DFT results

aqueous cleavage of the Si-C bond of Si(OH)3-CH2OH (a cluster model of a low-k film, as made or after a plasma) by F⁻, 3 further explicit waters, etchant at 1 mol/L, associative path by DLPNO-CCSD(T)/CBS//B3LYP-D4 plus ωB97M-V/SMD solvation (remark: this method missed its lab check) -> reactant-complex free energy at 25 °C, referenced to the free reactants 17.2 kJ mol⁻¹, ΔG<sub>TS1</sub> relative to the sum of the isolated reactants (Si–F bond making, T = 25 °C) 39.1 kJ mol⁻¹, free energy of the adduct intermediate relative to the isolated reactants at 25 °C 23.7 kJ mol⁻¹, ΔG<sub>TS2</sub> relative to the free reactants (Si-C breaking with H transfer, T = 25 °C) 139.5 kJ mol⁻¹, G(product complex) − G(separated reactants) at 25 °C -89.6 kJ mol⁻¹